DFT results

HfAgCuIn [F-43m] / r²SCAN (remark: doubtful: two programs disagree under PBEsol) / electron-phonon coupling constant λ: 0.347
AuSnAs [P3m1] / rMS-RPBEl / enthalpy of formation: -0.08 eV/atom
In5GaP6 [C222] / GGA-PBEsol (remark: doubtful) / total (electronic + ionic) dielectric constant: 14.2
CSi7 [P-4m2] / r²SCAN / density: 2.495 g cm⁻³ / avg. NN distance r_NN: 2.217 Å / unit cell dimension a: 3.649 Å / lattice parameter c: 10.43 Å / mean C-site bond distance (CN = 4): 2.076 Å